Computed values

Crystal; Space group; Case; Functional; Mean radial shift ⟨Δr⟩ of the defect's first neighbours (negative if inward) [Å]; Displacement d_max of the most displaced host atom [Å]
ordered Sn₀.₂₅Ge₀.₇₅Se₀.₇₅Te₀.₂₅; Pm, monoclinic; neutral Vac_Te, calculated in a cell of 32 atoms; rVV10; -0.249; 0.533
trigonal GeSb₄Te₇; -; neutral Vac_Sb (site 1 of 2), calculated in a cell of 36 atoms; rev-vdW-DF2; -0.066; 0.167
ordered Mg₀.₂₅Cd₀.₂₅Zn₀.₅O; P3m1, trigonal; neutral Vac_O (next to 3 Mg and 1 Zn), calculated in a cell of 32 atoms; PBEsol; -0.047; 0.294
ordered Sn₀.₂₅Ge₀.₇₅; R3m, rhombohedral; neutral Vac_Ge (next to 3 Ge and 1 Sn), calculated in a cell of 28 atoms; PBEsol; -0.507; 2.084
Al₂NP; R3m, rhombohedral; neutral Vac_P, +0.75% biaxial epitaxial strain on (0001) (ordered-phase indexing), 28-atom simulation cell; PBE; -0.222; 0.351
Fe7Co; Im-3m; neutral Fe vacancy (next to 8 Fe), 32-atom cell; PBE; -0.087; 0.087
In2GaAlO6; P-6m2; neutral Al-on-In antisite, 30-atom cell; PBE; -0.195; 0.197
RuCuAl; Fmmm; neutral Ru-on-Cu antisite, 24-atom cell; PBEsol; 0.011; 0.058
In₅AlP₆; P4̄m2, tetragonal; neutral Al_In (site 3 of 3), calculated in a cell of 24 atoms; PBE; -0.153; 0.155
TiMo; Cmmm, orthorhombic; neutral Ti_Mo, calculated in a cell of 32 atoms; r2SCAN; 0.009; 0.108
ordered Cd₀.₆Zn₀.₄S; Cm, monoclinic; neutral Vac_Zn (site 2 of 2), calculated in a cell of 30 atoms; PBE; 0.028; 0.119
AlSb; Cmc2₁, orthorhombic; neutral Sb_Al, 32-atom simulation cell, +1.2% equibiaxial strain parallel to (112̄0); PBE; 0.268; 0.316
InGa₅As₆; P1, triclinic; neutral Vac_As (site 4 of 6), calculated in a cell of 24 atoms; r2SCAN; -0.061; 0.489
PbSnSSe; R3m; neutral Se-on-Sn antisite, 28-atom cell; PBE; 0.078; 0.135
ordered Sr₀.₅Ca₀.₅Cd₂P₂; C2/m, monoclinic; neutral Vac_Cd (site 1 of 2), calculated in a cell of 30 atoms; r2SCAN; 0.023; 0.254
Sn2Si5Ge7; Imm2; neutral Sn vacancy, 28-atom cell; PBEsol; -0.551; 0.765
ordered Hf₀.₅Zr₀.₅O₂; I4₁/a, tetragonal; neutral Vac_Hf, calculated in a cell of 24 atoms; PBE; 0.212; 0.272
Sc₂AlN₃; P2₁/m, monoclinic; neutral Sc_Al, calculated in a cell of 24 atoms; r2SCAN; 0.071; 0.111
w-BN; P6₃mc, hexagonal; neutral Vac_B, 48-atom simulation cell, +2.4% equibiaxial strain parallel to (0001); PBE; 0.175; 0.191
WC-type NbN; -; neutral Vac_Nb, 36-atom simulation cell, -0.8% equibiaxial strain parallel to (0001); PBE; 0.108; 0.157
B2 AgCd; -; neutral Vac_Cd, calculated in a cell of 32 atoms; r2SCAN; -0.118; 0.118
ordered Hf₀.₅Zr₀.₅W₂; F4̄3m, cubic; neutral W_Zr, calculated in a cell of 24 atoms; PBE; -0.017; 0.021
C11b NbSi₂; -; neutral Vac_Si, calculated in a cell of 27 atoms; LDA; 0.016; 0.118
HfTiSi4; Amm2; neutral Si vacancy (site 3 of 4), 30-atom cell; PBE; -0.015; 0.103
rutile MgF₂; P4₂/mnm, tetragonal; neutral Vac_Mg, 24-atom simulation cell, +1.5% equibiaxial strain parallel to (001); PBE; 0.181; 0.197
VNbO₄; Pmma, orthorhombic; neutral Va_O (next to 1 Nb and 2 V), calculated in a cell of 24 atoms; PBE; 0.013; 0.152
ordered Sn₀.₂Si₀.₈C; Imm2, orthorhombic; neutral Vac_C (next to 2 Si and 2 Sn), calculated in a cell of 30 atoms; PBE; -0.032; 0.207
ordered Ga₀.₂₅Al₀.₇₅N; P3m1, trigonal; neutral Vac_Ga, 32-atom simulation cell, +3% equibiaxial strain parallel to (0001); PBEsol; 0.196; 0.198
Rh2Al5; P63/mmc; neutral Rh vacancy (9-fold site), 28-atom cell; PBEsol; -0.079; 0.170
ordered Sn₀.₅Ge₀.₅P₀.₅As₀.₅; Cm, monoclinic; neutral Sn_P, calculated in a cell of 36 atoms; PBEsol; 0.192; 0.455
Pt₆Ge₂Si; P31m, trigonal; neutral Pt_Ge, calculated in a cell of 27 atoms; LDA; 0.117; 0.810
CuAu-I ordered InGaAs2; P-4m2; neutral Ga vacancy, 32-atom cell; LDA; -0.311; 0.323